Calculated properties

At the DFT-PBEsol level, the Mo-Al compound MoAl4 (R-3m) shows an incompressibility of 113 GPa.
At the PET-OMat-S (machine-learned potential) level, dysprosium zirconium nitride (DyZr2N3) (P-3m1) shows an incompressibility of 206 GPa.
At the PET-OMat-S (machine-learned potential) level, In2Ga2N3As (Pmm2) shows an incompressibility of 104 GPa.
According to DFT-PBEsol, LuZn2SbSO5 (P1) has an incompressibility of 143 GPa.
At the DFT-PBEsol level, ordered Hf0.5Ti0.5N (I41/amd) shows an incompressibility of 283 GPa.
At the DFT-PBEsol level, YNi2GeP (I4mm) shows an incompressibility of 147 GPa.
According to DFT-PBEsol, tin hafnium oxide (SnHfO3) (R3m) has an incompressibility of 129 GPa.
According to MACE-MPA-0 (machine-learned potential), the Mo-Ir compound MoIr5 (Cmmm) has an incompressibility of 371 GPa.
According to DFT-PBEsol, ordered Hg0.4Zn0.6Se0.4Te0.6 (R3m) has an incompressibility of 50 GPa.
At the DFT-PBEsol level, CaAg3Au2 (Imm2) shows an incompressibility of 101 GPa.
According to PET-OMAD-S (machine-learned potential), cubic SrF2 (Fm-3m) (started as Pnma) has an incompressibility of 74 GPa. As measured, it has a bulk modulus of 69.44 GPa (fluorite, 295 K, isothermal, ultrasonic pulse).
At the PET-OMat-S (machine-learned potential) level, the Zr-Zn compound ZrZn5 (Cmmm) shows an incompressibility of 84 GPa.
According to HSE06+D3(BJ), LuFClI (R3m) has an incompressibility of 37 GPa.
At the rev-vdW-DF2 level, the Pd-Cu-Ag-Sn compound Pd2CuAgSn8 (I4/mmm) shows an incompressibility of 62 GPa.
At the SevenNet-l3i5 (machine-learned potential) level, scandium chromium nitride (Sc2CrN3) (I4/mmm) (remark: not the ground state) shows an incompressibility of 155 GPa.
At the MACE-MPA-0 (machine-learned potential) level, Cs2AsOF5 (I4mm) shows an incompressibility of 15 GPa.
At the DFT-PBEsol level, InGaAlN3 (Cm) shows an incompressibility of 173 GPa.
At the MACE-MPA-0 (machine-learned potential) level, Hf4CO (P2/m) shows an incompressibility of 168 GPa.
At the PET-OMat-S (machine-learned potential) level, Rh2Al2Sn (P-3m1) shows an incompressibility of 134 GPa.
According to SevenNet-l3i5 (machine-learned potential), Mg2NiN2 (Fmmm) has an incompressibility of 102 GPa.
According to PET-OMAD-S (machine-learned potential), PtCu3 (Cmmm) has an incompressibility of 182 GPa.
According to DFT-PBEsol, V6MoRh (Cmmm) has an incompressibility of 228 GPa.
According to PET-OMat-S (machine-learned potential), ScPSe (I4/mmm) has an incompressibility of 79 GPa.
According to DFT-PBEsol, BaSe2S (P-421m) has an incompressibility of 36 GPa.
At the PET-OMat-S (machine-learned potential) level, GaAl2N2As (I-4m2) shows an incompressibility of 119 GPa.
At the DFT-PBEsol level, InAlBSb3 (Pmn21) shows an incompressibility of 57 GPa.
According to MACE-MPA-0+D3(BJ) (machine-learned potential), H2InIBr4 (P1) has an incompressibility of 8 GPa.
At the HSE06+D3(BJ) level, GaAt3 (C2/m) shows an incompressibility of 19 GPa.
According to DFT-PBEsol, gold gallium antimonide (Au2GaSb) (R-3m) has an incompressibility of 98 GPa.
At the rVV10 level, HfH2SeS (C2/m) shows an incompressibility of 19 GPa.
At the MACE-MPA-0 (machine-learned potential) level, GdSc5TeO12 (P1) shows an incompressibility of 151 GPa.
At the PET-MAD-S 1.6 (machine-learned potential) level, ordered HgSe0.25Te0.75 (P-4m2) shows an incompressibility of 40 GPa.